[r2SCAN meta-GGA] MnNi3 in #194, (0001) facet, t_film = 4.0 Å: surface energy γ = 2.09 J m⁻²
[r2SCAN meta-GGA] MAX-phase Ti2GaN, lead substituting for titanium, 1-in-16 replacement: cell parameter a = 3.013 Å, c-axis length = 13.62 Å, mean dopant-site bond length (CN = 3) = 2.672 Å, change in cell volume per atom = 3.842 %